{"formula": "methylated amorphous SiO2 (a model of SiOCH), with 2.8 Si-CH3 and 1.4 OH per nm²", "case": "reaction O-[C3H9Si]* + Ir(MeCp)(chd) → O-Ir(chd)* + [C3H9Si]MeCp (Ir(MeCp)(chd) = (1,3-cyclohexadiene)(methylcyclopentadienyl)iridium) at a full inhibitor layer of (dimethylamino)trimethylsilane (bound by SiMe3(NMe2) + H* → SiC3H9* + C2H7N; 0.7 per nm²), 1.45 nm² cell, gas at 10 Pa", "xc": "transition-state theory on r²SCAN+rVV10", "remark": "not checked against measurements; a higher saddle may lie on the way; one patch of a glass that a learned potential made; the slab may have a lower form; with estimated vibrations", "base-10 logarithm of the per-site net rate in s⁻¹ at 150 °C, assuming no competing reactions": -34.1, "base-10 logarithm of the per-site net rate in s⁻¹ at 250 °C, assuming no competing reactions": -27.8, "base-10 logarithm of the per-site net rate in s⁻¹ at 350 °C, assuming no competing reactions": -23.5}
{"formula": "amorphous HfO2 surface bearing 6.7 OH groups per nm²", "case": "reaction [C4H7O2]* + Hf(NMe2)4 → NMe2* + [C4H7O2]Hf(NMe2)3* (Hf(NMe2)4 = tetrakis(dimethylamido)hafnium) at a full inhibitor layer of butanoic acid (bound by nPrCOOH + OH* → C4H7O2* + H2O; 5.0 per nm²), less one molecule per cell,, A = 1.19 nm² per cell", "xc": "HSE06-D3(BJ)//r²SCAN+rVV10", "remark": "not checked against measurements; a higher saddle may lie on the way; from a constrained structure, not a true saddle; one patch of a glass that a learned potential made", "transition-state energy referenced to the reactants at infinite separation [eV]": 2.43, "activation energy Ea referenced to the adsorbed state [eV]": 3.33}
{"formula": "clean Cu(111)", "case": "reaction C4H9S* + H2O → Et2S + OH* at a full inhibitor layer of diethyl sulfide (bound by Et2S → C4H9S* + ½ H2; 2.7 per nm²), A = 1.48 nm², P = 10 Pa", "xc": "transition-state theory on r²SCAN+rVV10", "remark": "this method missed its lab check on layers' densities and losses", "Arrhenius activation energy for reaction from the adsorbed state (250 °C) [eV]": 0.49, "log10(A / s⁻¹) for the reaction from the adsorbed state at 250 °C": 11.7, "log10 of the rate constant from the adsorbed state in s⁻¹ at 250 °C": 7.0, "log10(k_rev/s⁻¹) at 250 °C": 2.9, "activation energy from the local Arrhenius slope for gaseous product desorption at 250 °C [eV]": 0.91, "log10 of the pre-exponential factor for product desorption in s⁻¹ at 250 °C": 17.6}
{"formula": "clean W(110)", "case": "reaction C4H12NSi* → CH3* + C3H9NSi* at a full inhibitor layer of bis(dimethylamino)dimethylsilane (bound by SiMe2(NMe2)2 → SiC4H12N* + C2H6N*; 1.3 per nm²), A = 1.48 nm² per cell", "xc": "r²SCAN+rVV10", "remark": "this method missed its lab check on layers' densities and losses", "energy barrier [eV]": 0.74}